Simulation summary

crystal; space group; functional; effective density of states at the valence band edge at 300 K [cm⁻³]; separation of the two highest valence bands in the VBM spin channel [eV]; absolute energy difference between the majority- and minority-spin VBMs [eV]
CuH8C10O4F6; P-1, #2; r²SCAN+rVV10; 1.3e+21; 0.49; 0.33
K3NaCr2Br9; P-3m1, #164; r²SCAN+U+rVV10; 1.8e+20; 1.15; 1.21
RbCrVI6; P312, #149; r²SCAN+U+rVV10; 5.9e+20; 0.03; 0.74
Na2LiNpBr6; R3, #146; r²SCAN+rVV10; 5.4e+20; 0.06; 2.13